{"compound": "Mg3Ag13", "space_group": "P4mm", "method": "GGA-PBEsol", "formation energy [eV/atom]": -0.1}